Computed values

intermetallic YPdIn [P-62m, No. 189] by r²SCAN => calculated band gap 0.0 eV
orthorhombic KH2AsO4 by G0W0 from r²SCAN => least direct gap by G0W0 from r2SCAN 7.73 eV, excess of the least direct gap over the band gap by G0W0 from r2SCAN 0.00 eV
intermetallic Li2MgAu3 [P4/mmm, No. 123] by r²SCAN => magnetic moment 0.0 μB/atom
ScZrTe4I [Pmm2, No. 25] by r²SCAN+rVV10 => formation energy -1.0 eV/atom